r2SCAN run on InGaZnO4 in the amorphous phase, O atom (bonded to 3 Ga; 2.75 Å from the defect) at interstitial H (charge -1; as a hydroxyl; nearest metals Zn at 2.1 Å, Ga at 2.4 Å, In at 2.5 Å, Zn at 2.6 Å and Zn at 2.7 Å) (remark: not checked against measurements; a learned potential made the glass; metals trap two of the electrons, and in HSE06 such forms are almost never as stable as charge +1; includes a lasting rearrangement of the glass; without the cell's charged background, about 0.2 eV higher per unit of positive charge; with the core hole its sign may differ) finished: initial-state O 1s binding-energy shift (relative to its element's mean in the defect-free film) = 0.32 eV, initial-state O 1s binding-energy shift (relative to the same atom without the defect) = -0.13 eV
PBE0-D3(BJ)/SMD//B3LYP-D4 run on combined attack of HF and H3O⁺ on a Si(CH3)(NH2)2-NHSiH3 cluster representing SiCN with Si–N bond rupture in aqueous medium, 3 further explicit waters, etchant at 1 mol/L, its parts already together, associative path (remark: this method missed its lab check) finished: Gibbs energy of the reactant complex relative to the separated reactants (25 °C) = -43.6 kJ/mol, Gibbs energy of the first transition state relative to the separated reactants (Si-F forms, 25 °C) = -24.5 kJ/mol, Gibbs energy of the first intermediate relative to the separated reactants (adduct, 25 °C) = -98.2 kJ/mol, Gibbs energy of the second intermediate relative to the separated reactants (adduct, 25 °C) = -54.6 kJ/mol, Gibbs energy of the third intermediate relative to the separated reactants (adduct, 25 °C) = -81.7 kJ/mol, Gibbs energy of the product complex relative to the separated reactants (25 °C) = -135.3 kJ/mol
r2SCAN run on amorphous In-Ga-Zn oxide (In:Ga:Zn = 10:1:1), O atom (bonded to 3 In and 1 Ga; 3.67 Å from the defect) at interstitial H (charge -1; as a hydroxyl; nearest metals Ga at 2.4 Å, In at 2.4 Å, Zn at 2.6 Å, In at 2.8 Å and In at 3.1 Å) (remark: such values missed their lab check; a learned potential made the glass; metals trap two of the electrons, and in HSE06 such forms are almost never as stable as charge +1; includes a lasting rearrangement of the glass) finished: quadrupole coupling C_Q of ¹⁷O = -1.84 MHz, field-gradient asymmetry η = 0.38
RPBE//rev-vdW-DF2 run on elementary step COOH* + * → CO* + OH* on Rh(111) finished: activation barrier from the adsorbed reactant = 0.48 eV
transition-state theory on optB88-vdW//r2SCAN+rVV10 run on clean TiN (100) facet, reaction MoOCl4 → MoOCl3* + Cl*, 1.16 nm² cell, gas at 10 Pa (remark: r2SCAN+rVV10 missed its lab check on sticking probabilities; other bonds change too; the adsorbed molecule has a nearly broken bond) finished: Arrhenius activation energy of the reaction from the adsorbed state (250 °C) = 0.56 eV, log10 of the rate constant of the reaction from the adsorbed state in s⁻¹ (250 °C) = 7.2, log10 of the forward rate per site in s⁻¹, ignoring the reverse reaction (250 °C) = 4.2
PBEsol in Quantum ESPRESSO on r2SCAN+rVV10 geometries run on β-Ga2O3(010) slab in vacuum (5 cation layers, bulk space group C2/m), indexed on a 12.2 × 3.0 × 5.8 Å cell, bare (remark: not checked against measurements; it may have no barrier to the lower form; only metastable) finished: surface energy (mean of both faces) = 1.58 J/m2
HSE06 on r2SCAN geometries run on In2O3 in the amorphous phase, O atom (bonded to 4 In; 3.61 Å from the defect) at an O vacancy (charge +2; the missing O was bonded to 3 In; nearest metals In at 2.1 Å, In at 2.1 Å, In at 2.3 Å, In at 3.5 Å and In at 3.6 Å) (remark: such values missed their lab check; a learned potential made the glass; includes a lasting rearrangement of the glass; the sign means little, as η is near 1) finished: quadrupole coupling C_Q of ¹⁷O = 2.43 MHz
HSE06 run on β-silicon carbide, substitutional potassium impurity at the carbon site (remark: a less sure level) finished: transition level above valence band (+4/+3) = 0.59 eV, transition level below conduction band (+4/+3) = 1.64 eV, transition level above valence band (+3/+2) = 1.33 eV, transition level below conduction band (+3/+2) = 0.90 eV, transition level above valence band (+2/+1) = 1.62 eV, transition level below conduction band (+2/+1) = 0.60 eV